PBE0-D3(BJ) predicts that gaseous Lu(OEt)3 has a dipole moment of the molecule, μ of 0.19 D, a highest occupied molecular orbital (HOMO) energy of -7.04 eV, a calculated HOMO-LUMO energy gap of 5.52 eV, a zero-point vibrational energy (ZPVE) of 547.0 kJ mol⁻¹, a standard-state entropy at 298 K of 565 J/(mol K) and a harmonic frequency of the mode with the highest IR intensity of 1206 cm-1.

PBE0-D3(BJ) gives gaseous Cr(thd)3 (thd: 2,2,6,6-tetramethyl-3,5-heptanedionato) a dipole moment of the molecule, μ of 0.10 D, a highest occupied molecular orbital (HOMO) energy of -6.20 eV, a calculated HOMO-LUMO energy gap of 4.67 eV, a zero-point vibrational energy (ZPVE) of 2231.8 kJ mol⁻¹, a standard-state entropy at 298 K of 1098 J/(mol K) and a harmonic frequency of the mode with the highest IR intensity of 1629 cm-1.

ωB97M-V without VV10//ωB97X-D3(BJ) gives gaseous Cu(OAc)2 (name: bis(acetato)copper) a permanent dipole moment (PDM) of 0.02 D.

rev-vdW-DF2 gives gaseous Hf(C9H18NO)3(NMe2) (C9H18NO has SMILES CC(C)(C)N=C([O-])C(C)(C)C) (from the crystal with space group P21/c, 4 formula units per primitive cell, hypothetical packing copied from the Zr analogue, an ordered model of a disordered crystal) a magnitude of the molecular dipole of 6.16 D, a ⟨Hf–O⟩ of 2.075 angstrom and a ⟨Hf–N⟩ of 2.231 angstrom.

PBE0-D3(BJ) predicts that gaseous [Cd(NMe2)2]2 has a dipole moment of the molecule, μ of 0.67 D, a highest occupied molecular orbital (HOMO) energy of -5.20 eV, a calculated HOMO-LUMO energy gap of 4.31 eV, a zero-point vibrational energy (ZPVE) of 852.8 kJ mol⁻¹, a standard-state entropy at 298 K of 672 J/(mol K) and a harmonic frequency of the mode with the highest IR intensity of 2920 cm-1.

PBE0-D3(BJ) predicts that gaseous OsO4 has a dipole moment of the molecule, μ of 0.00 D, a highest occupied molecular orbital (HOMO) energy of -10.54 eV, a calculated HOMO-LUMO energy gap of 6.43 eV, a zero-point vibrational energy (ZPVE) of 35.4 kJ mol⁻¹, a standard-state entropy at 298 K of 291 J/(mol K) and a harmonic frequency of the mode with the highest IR intensity of 1029 cm-1.

PBE0-D3(BJ) gives gaseous Co(CO)2(NO)(NMe3) a dipole moment of the molecule, μ of 4.97 D, a highest occupied molecular orbital (HOMO) energy of -5.85 eV, a calculated HOMO-LUMO energy gap of 4.46 eV, a zero-point vibrational energy (ZPVE) of 386.2 kJ mol⁻¹, a standard-state entropy at 298 K of 482 J/(mol K) and a harmonic frequency of the mode with the highest IR intensity of 2079 cm-1.

scalar-relativistic r²SCAN predicts that an isolated pair of neutral K and Ru atoms (lowest electronic state found, positive if the Ru end is positive) has a dipole moment at a separation of 0.6 Å of -1.28 D, a dipole moment at a separation of 0.7 Å of -0.90 D, a dipole moment at a separation of 0.8 Å of -0.35 D, a dipole moment at a separation of 0.9 Å of 0.81 D, a dipole moment at a separation of 1 Å of 1.78 D and a dipole moment at a separation of 1.1 Å of 1.24 D.

ωB97M-V without VV10//ωB97X-D3(BJ) gives gaseous GeF2Cl2 (name: dichlorodifluorogermane) a permanent dipole moment (PDM) of 1.32 D.

scalar-relativistic r²SCAN predicts that a two-atom system of uncharged K and Tc in free space (lowest-energy state found, μ > 0 for Tc(δ+) polarity) has a dipole moment at a separation of 2 Å of -5.64 D, a dipole moment at a separation of 2.2 Å of -5.72 D, a dipole moment at a separation of 2.4 Å of -5.62 D and a dipole moment at a separation of 2.6 Å of -5.67 D.

scalar-relativistic r²SCAN predicts that a two-atom system of uncharged Mg and Sc in free space (lowest-energy state found, μ > 0 for Sc(δ+) polarity) has a dipole moment at a separation of 0.15 Å of -1.69 D, a dipole moment at a separation of 0.2 Å of -3.43 D, a dipole moment at a separation of 0.25 Å of -3.91 D, a dipole moment at a separation of 0.3 Å of 3.48 D, a dipole moment at a separation of 0.35 Å of 3.82 D and a dipole moment at a separation of 0.4 Å of 0.63 D.

scalar-relativistic r²SCAN predicts that a two-atom system of uncharged Co and Ba in free space (lowest-energy state found, μ > 0 for Ba(δ+) polarity) has a dipole moment at a separation of 2.2 Å of 5.15 D.

PBE0-D3(BJ) predicts that gaseous Mn(iPrCp)2 (remark: a ground state's spin is unsure) has a dipole moment of the molecule, μ of 0.79 D, a highest occupied molecular orbital (HOMO) energy of -5.18 eV, a calculated HOMO-LUMO energy gap of 4.13 eV, a zero-point vibrational energy (ZPVE) of 888.4 kJ mol⁻¹, a standard-state entropy at 298 K of 544 J/(mol K) and a harmonic frequency of the mode with the highest IR intensity of 3044 cm-1.

scalar-relativistic r²SCAN gives a two-atom system of uncharged Ga and Rb in free space (lowest-energy state found, μ > 0 for Rb(δ+) polarity) a dipole moment at a separation of 1.2 Å of 6.25 D, a dipole moment at a separation of 1.3 Å of 6.54 D, a dipole moment at a separation of 1.4 Å of 6.76 D, a dipole moment at a separation of 1.5 Å of 6.93 D, a dipole moment at a separation of 1.6 Å of 7.04 D and a dipole moment at a separation of 1.8 Å of 7.15 D.

ωB97M-V without VV10//ωB97X-D3(BJ) predicts that gaseous GaF3(C2H4) (name: (ethylene)trifluorogallium) has a permanent dipole moment (PDM) of 4.53 D.

scalar-relativistic r²SCAN gives a two-atom system of uncharged Hf and Bi in free space (lowest-energy state found, μ > 0 for Bi(δ+) polarity) a dipole moment at a separation of 1 Å of -4.80 D, a dipole moment at a separation of 1.1 Å of -1.70 D, a dipole moment at a separation of 1.2 Å of -2.16 D, a dipole moment at a separation of 1.3 Å of -2.35 D, a dipole moment at a separation of 1.4 Å of -2.25 D and a dipole moment at a separation of 1.5 Å of -0.73 D.

ωB97M-V without VV10//ωB97X-D3(BJ) predicts that gaseous Y(SH)3 (name: tris(sulfanyl)yttrium) has a permanent dipole moment (PDM) of 0.09 D.

ωB97M-V without VV10//ωB97X-D3(BJ) gives gaseous InH2F (name: fluorodihydridoindium) a permanent dipole moment (PDM) of 3.11 D.

rev-vdW-DF2 gives gaseous V2F10, the dimer of VF5 (from the crystal with space group Pnma, 8 formula units per primitive cell) a magnitude of the molecular dipole of 0.00 D.

PBE0-D3(BJ) predicts that gaseous [Bi(OiPr)3]2 has a dipole moment of the molecule, μ of 0.31 D, a highest occupied molecular orbital (HOMO) energy of -6.90 eV, a calculated HOMO-LUMO energy gap of 6.08 eV, a zero-point vibrational energy (ZPVE) of 1543.3 kJ mol⁻¹, a standard-state entropy at 298 K of 950 J/(mol K) and a harmonic frequency of the mode with the highest IR intensity of 1151 cm-1.

ωB97M-V without VV10//ωB97X-D3(BJ) predicts that gaseous Ga(hfac) (name: (hexafluoroacetylacetonato)gallium) has a permanent dipole moment (PDM) of 0.71 D.

ωB97M-V without VV10//ωB97X-D3(BJ) predicts that gaseous CH3CF2CH3 (name: 2,2-difluoropropane) has a permanent dipole moment (PDM) of 2.42 D and an isotropic static electronic polarizability of 6.15 Å3.

scalar-relativistic r²SCAN gives a two-atom system of uncharged Be and Sn in free space (lowest-energy state found, μ > 0 for Sn(δ+) polarity) a dipole moment at a separation of 0.9 Å of 0.51 D, a dipole moment at a separation of 1 Å of 0.64 D, a dipole moment at a separation of 1.1 Å of 0.65 D, a dipole moment at a separation of 1.2 Å of 0.53 D, a dipole moment at a separation of 1.3 Å of 0.26 D and a dipole moment at a separation of 1.4 Å of -0.07 D.

ωB97X-D3(BJ) predicts that gaseous SiH2ClN(C(CH3)(NCH3))(CH3) has an electric dipole magnitude of 6.37 D.

PBE0-D3(BJ) predicts that gaseous SiMe3(acac) (acac: acetylacetonato) has a dipole moment of the molecule, μ of 4.29 D, a highest occupied molecular orbital (HOMO) energy of -6.84 eV, a calculated HOMO-LUMO energy gap of 5.85 eV, a zero-point vibrational energy (ZPVE) of 587.0 kJ mol⁻¹, a standard-state entropy at 298 K of 519 J/(mol K) and a harmonic frequency of the mode with the highest IR intensity of 1650 cm-1.

ωB97M-V without VV10//ωB97X-D3(BJ) predicts that gaseous SbOCl (name: chlorooxoantimony) has a permanent dipole moment (PDM) of 3.89 D.

scalar-relativistic r²SCAN gives a two-atom system of uncharged V and Ru in free space (lowest-energy state found, μ > 0 for Ru(δ+) polarity) a dipole moment at a separation of 1.2 Å of -1.61 D, a dipole moment at a separation of 1.3 Å of -1.40 D, a dipole moment at a separation of 1.4 Å of -1.20 D, a dipole moment at a separation of 1.5 Å of -1.03 D, a dipole moment at a separation of 1.6 Å of -0.92 D and a dipole moment at a separation of 1.8 Å of -1.02 D.

scalar-relativistic r²SCAN gives a two-atom system of uncharged Zn and Os in free space (lowest-energy state found, μ > 0 for Os(δ+) polarity) a dipole moment at a separation of 1.4 Å of 1.41 D, a dipole moment at a separation of 1.5 Å of 1.01 D, a dipole moment at a separation of 1.6 Å of 0.62 D, a dipole moment at a separation of 1.8 Å of 0.78 D, a dipole moment at a separation of 2 Å of 0.63 D and a dipole moment at a separation of 2.2 Å of 0.39 D.

ωB97X-D3(BJ) predicts that gaseous Si(CH3)2(N(CH3)2)(NHSiH2NHSiH2N(CH3)2) has an electric dipole magnitude of 1.31 D.

ωB97M-V without VV10//ωB97X-D3(BJ) gives gaseous Ni(OMe) (name: methoxonickel) a permanent dipole moment (PDM) of 3.47 D.

ωB97M-V without VV10//ωB97X-D3(BJ) predicts that gaseous BF3 (name: boron trifluoride) has a permanent dipole moment (PDM) of 0.00 D and an isotropic static electronic polarizability of 2.41 Å3.

PBE0-D3(BJ) gives gaseous As(iPr)Cl2 a dipole moment of the molecule, μ of 2.91 D, a highest occupied molecular orbital (HOMO) energy of -7.49 eV, a calculated HOMO-LUMO energy gap of 6.14 eV, a zero-point vibrational energy (ZPVE) of 253.5 kJ mol⁻¹, a standard-state entropy at 298 K of 396 J/(mol K) and a harmonic frequency of the mode with the highest IR intensity of 383 cm-1.